a 6-atom Cu cluster on bare TiN(100) (unreacted with the surface) was studied in r²SCAN+rVV10 (remark: this method missed its lab check; the flat form isn't level), where its energy of the heaped or upright form less the flat-lying form equals -0.56 eV.

An O atom (neighbours Ga at 1.88 Å (which has 4 O), Ga at 2.00 Å (3 O), Zn at 2.08 Å (4 O), Zn at 2.30 Å (4 O); 2.47 Å from the defect) at an O vacancy (charge 0; the missing O was bonded to 2 Ga and 2 Zn; nearest metals Ga at 1.5 Å, Zn at 1.8 Å, Zn at 1.9 Å, Ga at 2.4 Å and Zn at 3.5 Å) in a-InGaZnO$_{4}$ (cooling rate 3 K/ps) was studied in HSE06 on r²SCAN geometries (remark: such values missed their lab check; a learned potential made the glass; the sign means little, as η is near 1), where its quadrupole coupling C_Q of ¹⁷O equals 1.98 MHz and its field-gradient asymmetry η equals 0.97.

An O atom (bonded to 3 Ga; 2.93 Å from the defect) at an O vacancy holding one H (charge +1; as H on metal; the missing O was bonded to 2 Ga and 2 Zn; nearest metals Ga at 1.8 Å, Zn at 2.0 Å, Ga at 2.5 Å, Zn at 2.7 Å and Zn at 2.9 Å) in amorphous GaZnO_x (Ga/Zn = 1/1) was studied in LAK on r²SCAN geometries (remark: such values missed their lab check; a learned potential made the glass), where its quadrupole coupling C_Q of ¹⁷O equals 4.89 MHz.

Within CCSD(T)//ωB97X-D3(BJ), the gas-phase protolysis AlF3 + HCOOH → Al(HCOO)F2 + HF is found to have a reaction enthalpy at 298 K of -36.4 kJ/mol.